compound; system; functional; remark; energy barrier for the domain wall to step through the defect in the easier direction [eV]; domain-wall step barrier through the defect, harder direction [eV]; Ea for domain-wall motion past the defect (overall, easy direction) [eV]; overall activation energy for the domain wall to cross the defect, harder direction [eV]
Al vacancy at the 180° domain wall on (101̄0) in wurtzite AlN; the zigzag inversion boundary IDB*, charge -3, one defect per 185 Å² of wall, wall moving held flat; HSE06 on r²SCAN+rVV10 geometries; "not checked against measurements; uncorrected for its images' field, which can attract the wall"; 4.024; 5.061; 6.646; 6.652
substitutional tantalum at the Hf site in the 180° polarization domain wall lying on (100) in Pca2_1 HfO₂; with the tetragonal pattern kept and the polar layers in register, charge +1, defect at (0, 0, 0) of the non-polar parent's cell, one defect per 51 Å² of wall, wall moving with oxygen staying in its cation tetrahedron; r²SCAN on r²SCAN+rVV10 geometries; "not checked against measurements; the fixed cell favours places midway through a step; depends on the cell's width; uncorrected for its images' field, which can attract the wall"; 0.580; 0.581; 0.580; 0.581